WC predicts that Nb3Ru4Al (space group R-3m) (remark: doubtful: the average over energy may be far from the value at the Fermi level itself, and can even change the other way) has a density of states N(E) averaged over approximately E_F ± 0.2 eV of 0.912 states/eV per atom. GGA-PBEsol predicts that Hf4ZrRh (space group #123) has a density of states N(E) averaged over approximately E_F ± 0.2 eV of 1.018 states/eV per atom, a Hill-averaged shear modulus G_H of 51.30 GPa, a Young's modulus E in the Hill approximation of 135.4 GPa, an elastic stiffness constant C11 of 206.1 GPa, an elastic stiffness constant C12 of 83.00 GPa and an elastic stiffness constant C13 of 102.8 GPa. TASK predicts that LaCuF6 (space group #166) (in the AcCuF6 lattice) has a maximum site-projected spin moment of 1.164 μB. r2SCAN meta-GGA gives CuMoO4 (copper molybdate) (space group #63) a magnetic moment of 0.17 μB/atom. PET-OMAD-S (machine-learned potential) predicts that VZrInAl (space group P4mm) (remark: without LO-TO splitting) has a highest-frequency Γ mode without LO–TO splitting of 326 cm-1. DFT-LDA gives C22H12N2O2S (space group #2) (P = 3 GPa) (remark: doubtful: the cell may not be fully relaxed) an electron effective mass m* of 3.68 m_e. HSE06 hybrid DFT predicts that CsCuO (space group I4/mmm) has a bulk modulus B of 25 GPa. LDA+SOC gives UWN4 (space group #123) (+1.5% (001) biaxial strain) a density of states N(E) averaged over approximately E_F ± 0.2 eV of 0.513 states/eV per atom. DFT-LDA predicts that B2 PdCu (space group Pm-3m) has a bulk modulus B of 213 GPa. PET-OMAD-S (machine-learned potential) predicts that Ba4In (space group #87) has a Hill-averaged shear modulus G_H of 7.36 GPa, a Young's modulus E in the Hill approximation of 17.71 GPa, an elastic stiffness constant C11 of 14.81 GPa, an elastic stiffness constant C12 of 5.83 GPa, an elastic stiffness constant C13 of 6.04 GPa and an elastic stiffness constant C33 of 27.23 GPa. HSE06+D3(BJ) predicts that C10H10Cl4N2Pt (space group #12) (P = 3 GPa) (remark: doubtful) has a m_h* (harmonic average over directions) of 3.895 m_e. rSCAN gives CdGeTeO6 (space group #162) (remark: doubtful: it includes the strain energy of another functional's geometry) an energy relative to the P312 ordering of 232.7 meV/atom. r2SCAN meta-GGA predicts that LiICl2 (space group #194) (P = 2 GPa) has an electron effective mass m* of 0.51 m_e. DFT-LDA gives Y2Co5P2 (space group P4/mmm) a V/N of 13.2 Å^3/atom. DFT-LDA gives B2 MnPd (space group #221) (remark: not the ground state) a magnetic moment of 2.15 μB/atom. r2SCAN meta-GGA gives RaCrS2 (space group P4/nmm) a magnetic moment of 1.00 μB/atom. GGA-PBEsol predicts that Pt2In3 (space group #164) has a V/N of 19.7 Å^3/atom. GGA-PBEsol predicts that MnPdSb4 (space group P2/m) (spins up-up-down-down) (remark: doubtful) has an energy relative to the ferromagnetically initialized state of 11.49 meV per Mn atom. r2SCAN meta-GGA gives SnHg3Se4 (space group #121) (-1% axial strain in the [100] direction) a V/N of 31.6 Å^3/atom. HSE06 hybrid DFT gives La2NTeF (space group #12) (in the La2NSeF lattice) a computed band-gap energy of 2.43 eV. HSE06+BSE predicts that Pb4GaTaO8 (space group #65) has an optical reflectance for 589 nm light of 24.68 % and a refractive index at a wavelength of 589 nm of 2.974. TASK gives Cs2NaIrO6 (space group #225) a computed direct gap E_g,dir of 0.867 eV. GGA-PBEsol predicts that Ga3Al2N4Sb (space group Cm) (+3% biaxial strain in the (001) plane) has a unit-cell parameter a of 11.46 Å, a unit cell dimension b of 3.324 Å, a unit-cell edge length c of 8.372 Å, a mass per unit volume of 5.387 g/cc, a mean nearest-neighbour distance of 2.026 Å and a minimum first-shell distance around N of 1.952 Å. r2SCAN meta-GGA predicts that Si5Te6 (space group #12) (in the Si5Se6 lattice) has a density of states N(E) averaged over approximately E_F ± 0.4 eV of 0.312 states/eV per atom. EAM (force field) predicts that Co2Pt4AuPd (space group P4mm) has an elastic stiffness constant C44 of 68.73 GPa, a Poisson's ratio (Hill) of 0.393, a longitudinal sound velocity v_l (polycrystalline) of 4.120 km/s, a polycrystalline transverse sound velocity of 1.730 km/s and a θ_D from elastic constants of 241.1 K. HSE06 hybrid DFT predicts that TiCoCuZn (space group #216) has a bulk modulus B of 134 GPa. EAM (force field) gives Pt4Al (space group #87) a lowest zone-centre optic mode frequency (negative when imaginary) of 91.75 cm-1. SevenNet-l3i5 (machine-learned potential) gives LaY2Co4In2 (space group C2/m) a V/N of 20.3 Å^3/atom. GGA-PBEsol gives ScAg2BiS4 (space group #10) (remark: without LO-TO splitting) a highest-frequency Γ mode without LO–TO splitting of 271 cm-1. WC predicts that MnRhCoSi (space group #216) (-3% (001) biaxial strain) has a magnetic moment of 1.18 μB/atom. GGA-PBEsol gives Cu2TiSe2Te (space group Imm2) a computed band-gap energy of 0.29 eV. r2SCANh predicts that In2Ge2S7 (space group #227) (P = 8 GPa) (remark: doubtful: the run may have ended in a false, metastable or unconverged electronic or spin state) has a computed direct gap E_g,dir of 0.220 eV.